DFT results

| Compound | Symmetry | System | Method | Remark | Result |
|---|---|---|---|---|---|
| GeO2 with an amorphous structure | - | one triplet O2 molecule, at one cell's bottleneck, in a ring of 11 Ge and 11 O atoms, centred 1.84 Å from the nearest atom of the undisturbed glass, closest contact O to O 2.43 Å | r²SCAN+rVV10 | a learned potential made the glass; the search can miss sites where the gas takes an electron or reacts; the barrier is only a lower bound for its path | length of the hop over the barrier 1.9 Å; largest net move of an atom of the glass in the hop over the barrier 0.6 Å; barrier of that single hop from its shallower side (at coarser settings) 0.04 eV; barrier of that single hop from its deeper side (at coarser settings) 0.42 eV |
| bare cubic TaN(100), distorted | - | surface Ta atom (bonded to 4 N, and to O of the adsorbate; 0.1 Å below the adsorbate-free surface's top heavy atom) beside adsorbed atomic O, coverage 0.65 per nm² | r²SCAN on r²SCAN+rVV10 geometries | the thin slab distorts; the surface is metastable, as it has a lower form; a lower magnetic state wasn't used; a bond of the surface opens | Bader charge of Ta (ground state) 2.22 e; Bader charge of Ta (with the core hole, counting its charge) 1.79 e |
| wurtzite gallium nitride | P63mc | complex of substitutional Mn on the Ga site and F in an interstitial position, charge +1, spin 1, about Cs symmetry, nucleus: Mn with 1 F at 1.85 Å and 4 N at 1.87 to 1.91 Å, part of the defect and with the most spin | r²SCAN on HSE06 geometries | transition-metal guests' couplings missed their lab check; may be spin-contaminated; the orbital term is left out, and may be large | isotropic ⁵⁵Mn hyperfine coupling a -66.3 MHz; axial ⁵⁵Mn hyperfine coupling b (A∥ = a + 2b) 8.48 MHz |
| V_Ga near the SiO2/GaN(1-100) interface | - | 4.3 Å inside the GaN layer from interface no. 2, 4-fold N coordination | TASK | one site in one model; a metastable level in HSE06; the defect moves or rebonds away from this site; the same calculation in HSE06 missed its lab check | transition level above valence band of GaN (+1/0) 0.19 eV |
| theta-alumina | - | complex of substitutional F on the O site and substitutional Mg on the Al site, charge +1, spin 1/2, on the O site with 3 Al at a mean 1.83 Å and the Al site with 6 O at a mean 1.93 Å, about C1 symmetry, nucleus: Al with 4 O at 1.73 to 1.83 Å, 1.83 Å from the atom with the most spin | r²SCAN on HSE06 geometries | HSE06, which gave the structure, may spread the hole too far; the isotropic part lacks core polarization | isotropic ²⁷Al hyperfine coupling a -19.0 MHz; axial ²⁷Al hyperfine coupling b (A∥ = a + 2b) 0.79 MHz |
| Cu2Al3 | P-3m1 | free-standing 0.43 nm thick (10-10) film, 4 atomic layers, both faces Al-terminated, 300 K, current along [1-210] | PBEsol on rescaled r²SCAN geometries | not checked against measurements | ballistic conductance per width 6.82 G₀/nm; ballistic conductance per cross-sectional area 1.24 ×10¹⁵ S/m²; ratio to the bulk's ballistic conductance per area 2.14; ratio to the bulk's conductivity (at the same constant relaxation time) 2.39 |
| the reaction CH3CH2OH* + O* → CH3CH2O* + OH* on Ru(0001) precovered with 9.8 O per nm² | - | 1.02 nm² cell | harmonic transition-state theory on r²SCAN+rVV10//rev-vdW-DF2 | the same calculation in rev-vdW-DF2 missed its lab check on clean surfaces' barriers | log10 of the backward rate constant in s⁻¹ (300 °C, per site at unit coverages) 11.7 |
| silicon-I | - | complex of a substitutional Ge dopant and a substitutional Se dopant, total spin moment of 1 μB in the +1 charge state and 0 μB in the 0 charge state | r2SCAN meta-GGA | from an extrapolated curve; such barriers missed their lab check, and real ones can be far lower | classical capture barrier from the configuration-coordinate curves (electron capture at charge +1) 0.72 eV |
| beta-Ga2O3 | C2/m | Ca on Ga's site next to a vacancy of O, on the O site with 3 Ga neighbours at a mean 1.91 Å and the Ga site with 6 O neighbours at a mean 2.00 Å, net spin 1 μB at charge 0 and 0 μB at charge -1, in a metastable form at charge -1 | HSE06 hybrid DFT | one charge is never the lowest (negative U); such barriers missed their lab check, and real ones can be far lower | classical capture barrier from the configuration-coordinate curves (electron capture at charge 0) 0.01 eV; Marcus capture barrier (electron capture at charge 0) 0.02 eV |
| vacant O site near the interface of the Hf0.5Zr0.5O2/SiO2 stack on the (001) face of Si | - | 0.2 Å into the Si from interface 4, the lower (001) face of Si against SiO2, at a site bonded to 2 Si | HSE06 hybrid DFT | one site in one model; shallow levels aren't counted | stable charge across the gap of Si 0.00 e |
| zinc-blende gallium arsenide | - | complex of substitutional Te on the As site and H in an interstitial position, charge 0, C3v symmetry, local vibrational mode: the highest of 2, mainly a stretch of Ga-H | r2SCAN meta-GGA | - | harmonic wavenumber 1704 cm-1; harmonic wavenumber (64-site cell, one k-point) 1692 cm-1; harmonic wavenumber (D in place of the defect's H) 1211 cm-1 |
| gas-phase reaction MoO2(CH3O)Cl + CH3OH → MoO2(CH3O)2 + HCl | - | - | r²SCAN-D4//ωB97X-D3(BJ) | the same calculation in ωB97M-V missed its lab check on activation energies; the saddle lies below the separated products | activation enthalpy at 298 K (from separated reactants, singlet path) 10.4 kJ/mol |
| non-crystalline Ga-Zn oxide of metal composition Ga:Zn = 5:1 | - | Ga atom (with a share of the trapped electrons; neighbours O at 1.87, 1.88 and 1.93 Å; nearest metal Ga at 2.40 Å; 1.57 Å from the defect) at an O vacancy (charge 0; the missing O was bonded to 3 Ga; nearest metals Ga at 1.4 Å, Ga at 1.6 Å, Ga at 2.6 Å, Ga at 3.3 Å and Ga at 3.3 Å) | LAK on r²SCAN geometries | such values missed their lab check; a learned potential made the glass; includes a lasting rearrangement of the glass | quadrupole coupling C_Q of ⁷¹Ga -28.4 MHz; field-gradient asymmetry η 0.69 |
| SiH3SiH2/Mo(321) with 1.8 acac nm⁻² preadsorbed | - | 1.67 nm² cell, acac: acetylacetonate | r²SCAN+rVV10//rev-vdW-DF2 | the same calculation in rev-vdW-DF2 missed its lab check on clean surfaces; an adsorbate has partly split; an adsorbed state may be short-lived; the layer has a lower arrangement that the search missed; the clean surface was searched harder than the layer; the clean surface's cell may differ in width | change in adsorption energy from the clean surface (positive if weaker) 1.15 eV |
| α-cristobalite SiO2(101) with 4.9 single silanols per nm² | - | O atom (in C3H11AlNO3; bonded to H and O; accepting an H bond from O) of the adsorbed product of the step O-AlH2(NMe3)* + O3 → O-AlH(NMe3)(OOOH)* (earlier: AlH3(NMe3) binds at O-H and loses H as H2), coverage 0.61 per nm² | r²SCAN on r²SCAN+rVV10 geometries | the product may have lower forms; less sure, as electrons probably drifted into a level that the hole pulls down | Bader charge of O (with the core hole, counting its charge) -0.42 e; adsorbate's gain of Bader electrons with the core hole (which overstates the charge transfer) 0.10 |
| hydroxylated monoclinic ZrO2(-111), with 2.3 terminal OH, 2.3 bridging OH and 2.3 H2O per nm² | - | reaction O-H* + SiH3(NiPr2) → O-SiH3* + HNiPr2 (first ligand exchange), 1.33 nm² cell | r²SCAN+rVV10 | other bonds change too | zero-point correction to the activation barrier (from the adsorbed state) -0.09 eV; zero-point correction to the transition-state energy (relative to the separated reactants) -0.04 eV; zero-point correction to the adsorption energy before reaction 0.06 eV; zero-point correction to the reaction energy (from the separated reactants to the separated products) 0.05 eV |
| solid MnCl2 | R-3m | etch reaction MnCl2(s) + C2H6(g) → MnCl(C2H5)(g) + HCl(g) | r²SCAN+rVV10 | - | overall reaction energy per atom removed 4.50 eV |
| wurtzite ZnO | P63mc | Cu on Zn's site next to Sn on Zn's site, charge +2, spin 1/2, about C1 symmetry, nucleus: Zn with 4 O at 1.93 to 2.06 Å, 3.32 Å from the atom with the most spin | DD-PBE0 on HSE06 geometries | the isotropic part lacks core polarization | isotropic ⁶⁷Zn hyperfine coupling a -1.75 MHz; axial ⁶⁷Zn hyperfine coupling b (A∥ = a + 2b) 0.33 MHz |
| 4H-SiC(000-1) with a single hydrogen atom chemisorbed on each first-layer C atom | - | etch step (*Si)3CH + CF3(g) → (*Si)3C• + CHF3(g) (CF3• taking H), 0.98 nm² slab model | r²SCAN+rVV10 | on the hexagonally stacked one of this polytype's two terraces | zero-point correction to the activation barrier (from the adsorbed state) -0.14 eV; zero-point correction to the transition-state energy (relative to the separated reactants) -0.13 eV; zero-point correction to the adsorption energy before reaction 0.01 eV; zero-point correction to the reaction energy (from the separated reactants to the separated products) 0.06 eV |
| non-crystalline In-Zn oxide of metal composition In:Zn = 1:2 | - | Zn atom (bonded to 5 O at 1.94 to 2.32 Å), pristine structure from quench run 5 | r2SCAN meta-GGA | such values missed their lab check; a learned potential made the glass | quadrupole coupling C_Q of ⁶⁷Zn 27.2 MHz; field-gradient asymmetry η 0.39 |
| amorphous indium gallium zinc oxide with an atomic ratio of In:Ga:Zn = 5:1:3 | - | Zn atom (with a share of the trapped electrons; neighbours O at 1.98, 2.00 and 2.04 Å; nearest metal In at 2.58 Å; 2.99 Å from the defect) at interstitial H (charge -1; as a hydroxyl; nearest metals In at 2.5 Å, In at 2.6 Å, In at 2.6 Å, Ga at 2.7 Å and Zn at 3.0 Å) | r2SCAN meta-GGA | a learned potential made the glass; it may ionize in a larger cell; metals trap two of the electrons, and in HSE06 such forms are almost never as stable as charge +1 | gain of s electrons in the atom's sphere (relative to the same atom without the defect) 0.08 |
| C-type yttrium oxide | - | complex of substitutional Ca on the Y site and substitutional F on the O site, charge -1, spin 1/2, on the Y site with 6 O at a mean 2.28 Å, about C1 symmetry, nucleus: Y with 6 O at 2.24 to 2.38 Å, 3.82 Å from the atom with the most spin | r²SCAN on HSE06 geometries | hardly checked against measurements for such a metal; the orbital term is left out, and may be large; the isotropic part lacks core polarization | isotropic ⁸⁹Y hyperfine coupling a -21.4 MHz; axial ⁸⁹Y hyperfine coupling b (A∥ = a + 2b) -2.93 MHz |
| Br-doped ZnTe (F-43m, 5.6×10²⁰ cm⁻³, 3.12% of Te sites substituted) | - | without spin-orbit coupling, r2SCAN+rVV10 cell size and shape kept as before doping, periodically spaced neutral dopants | HSE06 on r²SCAN geometries | this method missed its lab check | rise of the absorption edge (undoped host with as many electrons in rigid bands) 0.685 eV; optical effective mass (undoped host with as many electrons in rigid bands) 0.246 m_e; unscreened plasma energy (undoped host with as many electrons in rigid bands) 1.76 eV |
| wurtzite aluminum nitride | - | complex of substitutional Hf on the Al site and substitutional Mg on the Al site, ground-state configuration in each charge state | HSE06 hybrid DFT | its two charges lie on unlike sites or axes; not checked against measurements | transition level above the valence band top at a hydrostatic volume change of -1.5% (+1/0) 0.217 eV; transition level above the valence band top at a hydrostatic volume change of +1.5% (+1/0) 0.254 eV; transition level above the valence band top at -2% biaxial strain in the (001) plane (+1/0) 0.329 eV; transition level above the valence band top at +2% biaxial strain in the (001) plane (+1/0) 0.126 eV; transition level above the valence band top at -1% strain under uniaxial stress along [100] in the most favourable orientation (+1/0) 0.255 eV; transition level above the valence band top at +1% strain under uniaxial stress along [100] in the most favourable orientation (+1/0) 0.208 eV |
| monoclinic HfO2 | P21/c | La on Hf's site next to interstitial Cu, charge +1, spin 1/2, about C1 symmetry, nucleus: Hf with 7 O at 2.06 to 2.21 Å and 1 Cu at 2.56 Å, 2.56 Å from the atom with the most spin | PBEsol on HSE06 geometries | - | net spin on the atom (in its Voronoi cell) -0.004 electrons |
| water-induced Al–O bond scission in aqueous AlCl2(H2O)-OAl(OH)2(H2O) (a molecular model of Al2O3) | - | pure-water hydrolysis, 3 explicit water molecules added | ωB97M-V/SMD//B3LYP-D4 | this method missed its lab check; the metal has fewer neighbors than in many solids, so may react far more easily than its film; the metal may hold too few waters; ωB97M-V's barriers on metals are below measured ones; forms with a further bridge, which can be much lower, were left out | Gibbs energy barrier at 25 °C (largest rise from the reactants or any minimum reached first) 47.6 kJ/mol; log10 of the Eyring rate per bond in s⁻¹ (25 °C, in pure water) 4.5 |
| polar o-HfO2 with 12.5% of the cations replaced by Gd and 3.12% of the O sites left vacant as compensation | - | epitaxially strained to the (001) plane of the polar phase at +2% biaxial strain, in its own lowest-energy orientation, single Hf28Gd4O62 SQS | r²SCAN+rVV10 | - | volume per cation site 34.69 Å³; mean in-plane stress (positive if tensile) 4.9 GPa |
| cuprous oxide | Pn-3m | migration of the Ca interstitial, path: the lowest for long-range travel, charge +2 | r2SCAN meta-GGA | a rival form or path lies close; not checked against measurements | migration volume (positive if pressure raises the barrier) -10.7 Å³; slope of the migration barrier with tensile biaxial strain in the (001) plane (minimum over orientations) -18 meV/%; slope of the migration barrier with tensile biaxial strain in the (001) plane (maximum over orientations) 94 meV/%; slope of the migration barrier with tensile strain under uniaxial stress along [110] (minimum over orientations) -38 meV/%; slope of the migration barrier with tensile strain under uniaxial stress along [110] (maximum over orientations) 43 meV/% |
| Ge–Si bond cleavage in GeH2(SiH3)-SiH3 (a cluster model of SiGe) by HF together with H3O⁺ in aqueous solution | - | dissociative (D) path, 3 added explicit waters, 1 M preassembled etchant | r²SCAN-D4/SMD//B3LYP-D4 | this method missed its lab check; no saddle was found, so a constrained structure stands in for it | Gibbs energy of the second transition state relative to the separated reactants (Ge-F forms and 2 H transfers, 25 °C) 157.1 kJ/mol |
| wurtzite GaN alloyed with Be and Hf at 16.7% and 16.7% of the cation sites, respectively | - | zero external stress, random alloy modelled by one Ga32Be8Hf8N48 SQS | r²SCAN+rVV10 | - | volume per cation site 22.50 Å³; c/a ratio 1.586; mean internal parameter u 0.3834 |
| Hf(NH3)Br3* → HfBr3* + NH3* on Hf/N-terminated HfN(100) | - | - | optB88-vdW//rev-vdW-DF2 | this method puts whole depositions too far uphill | reaction energy (each species adsorbed separately) 0.11 eV |
| zinc telluride | F-43m | H in an interstitial position, total spin moment of 1 μB in the 0 charge state and 0 μB in the -1 charge state | HSE06 hybrid DFT | one charge is never the lowest (negative U) | transition level above valence band (0/-1) 0.68 eV; transition level below conduction band (0/-1) 1.56 eV |